Computed values

With TASK, we obtain for Si on As's site with added H near the interface of Al2O3 on As-terminated In0.5Ga0.5As(001) (3.8 Å into the In0.5Ga0.5As from interface 1, the upper As-terminated (001) face of In0.5Ga0.5As against Al2O3) (remark: one site in one model; one charge is only metastable; the passivant doesn't stay bonded at the defect; its depth differs with its charge; the same calculation in HSE06 missed its lab check) a Fermi level position above the In0.5Ga0.5As VBM where the stable charge state changes between 0 and -1 of 1.49 eV and a Fermi level position above the In0.5Ga0.5As VBM where the stable charge state changes between 0 and -2 of 1.03 eV.
Calculations on a C atom (bonded to 3 H and N; C-N 1.50 Å) of intact adsorbed Hf(NEtMe)4 on dried amorphous SiO2 surface with strained, exposed Si and a free OH density of 1.4 nm⁻² (adsorbed at an areal density of 0.69/nm²) with HSE06 ΔSCF on r2SCAN+rVV10 geometries (remark: not checked against measurements; one small patch, and a learned potential made the glass; the surface is metastable, as it has a lower form; at best metastable, as a reacted form is lower) yield a C 1s core-level shift (CLS) vs. C bonded to 3 H and N in gas-phase TEMAH, averaged over 4 such atoms of 0.86 eV.
With one-shot HSE06 on r2SCAN+rVV10 orbitals and geometries, we obtain for a free-standing (112) film of 8 cation layers cut from tetragonal (P42/nmc) Hf0.5Zr0.5O2 (indexed on a 3.6 × 3.6 × 5.2 Å cell, Hf and Zr in alternate planes, with 1 NH3 taken up on each face per 37 Å² cell) (remark: not checked against measurements; it may have no barrier to the lower form; rough, as the bare film leaves this phase; only metastable) an average adsorption energy E_ads per NH3 molecule, referenced to the clean slab (negative if favourable) of -1.168 eV.
Calculations on a-Sn-Zn-O (Sn:Zn = 1:2) containing an H_i defect (averaged over O sites with O–Sn coordination number 3) with r2SCAN meta-GGA (remark: a learned potential made the glass; not checked against measurements) yield a site energy relative to the O-site mean in charge state +1 of 0.29 eV.
Calculations on an N atom (in C10H31N5Ta, which has no bond to the surface; bonded to 2 C and Ta; one of 4 alike) of reacted Ta(NMe2)5 (turned into C10H31N5Ta (with H from the slab, with no bond to the surface)) on β-Si3N4(0001) termination carrying 6.0 OH + 6.0 NH per nm² (adsorbed at an areal density of 0.67/nm²) with PBEsol ΔSCF on r2SCAN+rVV10 geometries (remark: not checked against measurements; the surface is metastable, as it has a lower form; other products may be lower) yield a core-level N 1s binding-energy shift relative to N bonded to 2 C and Ta in gaseous Ta(NMe2)5, a mean over 5 such atoms of 1.53 eV.
With r2SCAN meta-GGA, we obtain for a Ga atom (bonded to 4 O; 3.92 Å from the defect) at an O vacancy (charge +2; the missing O was bonded to 3 Ga; nearest metals Ga at 1.8 Å, Ga at 2.0 Å, Ga at 2.3 Å, Ga at 2.5 Å and Ga at 3.2 Å) in amorphous In-Ga oxide (In:Ga = 1:5) (remark: such values missed their lab check; a learned potential made the glass; includes a lasting rearrangement of the glass) a nuclear quadrupole coupling constant C_Q of ⁷¹Ga of -18.8 MHz and an electric-field-gradient (EFG) asymmetry η of 0.65.
Calculations on a surface O atom (bonded to 2 Hf, and to Cu of the adsorbate; 0.7 Å below the adsorbate-free surface's top heavy atom) beside the adsorbed product of the step O-H* + Cu(hfac)(vtms) → O-Cu(vtms)* + Hhfac (vtms = vinyltrimethylsilane) on hydroxylated monoclinic HfO2(-111) surface (2.3 terminal OH/nm², 2.3 bridging OH/nm²) (adsorbed at an areal density of 0.76/nm²) with r2SCAN ΔSCF on r2SCAN+rVV10 geometries (remark: its lab check passed, but had no case like this; the product may have lower forms; less sure, as electrons probably drifted into a level that the hole pulls down) yield an O 1s binding energy (referenced to the vacuum level of the adsorbate-free surface, calibrated to one measured line) of 534.87 eV, a binding energy offset of the oxygen 1s photoemission peak from the substrate's own peak of -0.33 eV and a relaxation contribution to the O 1s chemical shift with respect to the substrate peak of 0.02 eV.
Calculations on the band of the rock of CH3 bonded to Ga (mixed with the rock of CH3 bonded to Ir; the highest in wavenumber of 3 such; one mode per cell) at the reacting site after the step GaMe3 → GaMe2* + Me* on bare Ir(111) surface (supercell cross-section 1.0 nm²) with r2SCAN+rVV10 (remark: such values missed their lab check in r2SCAN+rVV10; the product may have lower forms) yield a harmonic frequency of 761 cm⁻¹ and a ν̃_harm with H replaced by ²H of 582 cm⁻¹.
Calculations on a C atom (bonded to 3 H and C) of intact adsorbed BuPO3H2 on pristine Cu(111) (adsorbed at an areal density of 0.67/nm²) with RPBE ΔSCF on r2SCAN+rVV10 geometries (remark: its lab check passed, but had no case like this) yield a C 1s core-level binding energy relative to EF (calibrated against one experimental peak) of 284.59 eV.
Calculations on the ligand transfer F* + AlCl(CH3)2 → CH3* + AlFCl(CH3), which hands CH3 to a top In atom (originally bonded to 6 F; already with 2 CH3 in place of as many F) on (01-12) InF3 surface (1.17 nm^2 surface supercell) with HSE06-D3(BJ)//r2SCAN+rVV10 (remark: r2SCAN+rVV10 missed its lab check on barriers; a higher saddle may lie on the way; a lower path may exist; other bonds change too; the barrier may be largely the molecule's release from another site) yield a ΔE‡ relative to the adsorbed state of 1.96 eV, a transition-state energy vs. reactants at infinite separation of -0.64 eV, a transition-state energy relative to the adsorbed products of 2.35 eV and an overall barrier including desorption (largest rise from any state to a later one) of 2.84 eV.
Calculations on an O atom (neighbours Zn at 2.06 Å (which has 4 O), In at 2.17 Å (5 O), In at 2.22 Å (6 O), In at 2.33 Å (5 O); 2.49 Å from the defect) at an O vacancy (charge 0; the missing O was bonded to 3 In and 1 Zn; nearest metals In at 2.1 Å, Zn at 2.1 Å, In at 2.1 Å, In at 2.4 Å and In at 3.8 Å) in amorphous indium-zinc oxide (5:1 In:Zn) (broadening = 1 eV, energy calibrated to expt. ZnO peak) with r2SCAN with half a core hole (remark: such values missed their lab check; a learned potential made the glass; it may ionize in a larger cell) yield an O K-edge absorption threshold (taken at a cross-section of 0.25 Mb) of 531.09 eV, a spectral centroid Ec of the oxygen K-edge absorption in the range 528 to 548 eV of 537.75 eV, a X-ray absorption peak energy Ep (O K edge, 1st of 2 peaks) of 533.2 eV and an O K-edge XAS peak position (peak 2 of 2) of 538.0 eV.
Calculations on cleavage through a sheet of Ir on Rh sites in the (111) plane of elemental rhodium in Fm-3m (4.0 Ir atoms/nm² (1 per 4 primitive surface cells), charge-neutral supercell, cleaved between atomic layers 2.19 Å apart) with RPBE on rescaled r2SCAN geometries (remark: not checked against measurements) yield a change in rigid work of separation per Ir atom relative to the pure crystal of 0.17 eV, an ideal cleavage strength (rigid separation, estimated at the opening where the r2SCAN stress peaks) of 31.2 GPa and an estimated change in peak cohesive stress (σ_max − σ_max,pure)/σ_max,pure at the r2SCAN peak-traction opening of 4.6 %.
With LAK ΔSCF on r2SCAN geometries, we obtain for an O atom (neighbours Ga at 1.87 Å (which has 4 O), Ga at 1.94 Å (4 O), Zn at 2.06 Å (3 O), Zn at 2.07 Å (5 O); 3.0 Å from the defect) at an O vacancy (charge 0; the missing O was bonded to 2 Ga and 1 Zn; nearest metals Zn at 1.3 Å, Ga at 1.6 Å, Ga at 2.8 Å, Ga at 3.2 Å and Ga at 3.5 Å) in amorphous gallium-zinc oxide (2:1 Ga:Zn) (remark: not checked against measurements; a learned potential made the glass; includes a lasting rearrangement of the glass) an oxygen 1s core-level binding energy minus its mean value in the film without defects of 0.14 eV.
With ωB97M-V/SMD//B3LYP-D4, we obtain for the aqueous cleavage of the Si-O bond of Si(NH2)2(OH)-OSiH3 (a cluster model of silicon oxynitride) by HO2⁻ (keeping its O-O bond) (3 extra explicit H2O, [etchant] = 1 M, associative pathway) (remark: this method missed its lab check) a ΔG(INT3, adduct) vs. separated reactants at 25 °C of 11.4 kJ/mol, a ΔG(TS4) vs. separated reactants (Si–O cleavage, 25 °C) of 48.3 kJ/mol and a ΔG of the product complex vs. separated reactants (25 °C) of 10.0 kJ/mol.
Calculations on a vacancy on O's site in IGZO in R3m (ordered crystal model, uncharged defect, O site in a 3 Ga/1 Zn coordination shell) with PBEsol (partly with r2SCAN force constants) + T-matrix (remark: not checked against measurements; the real, disordered material conducts heat much less well; a lower structure may have been missed; this charge state may not be the stable one) yield a f_res,min from the phonon scattering phase shifts, sharp or broad resonance of 3.5 THz.
With rev-vdW-DF2, we obtain for SiCl2F on the Co/Si-terminated (110) surface of CoSi2 an adsorbate net charge from Bader charge analysis of -0.20 e, a change in work function due to adsorption of one adsorbate per 1.21 nm² of 0.41 eV and a highest harmonic vibrational frequency of the adsorbate of 835 cm⁻¹.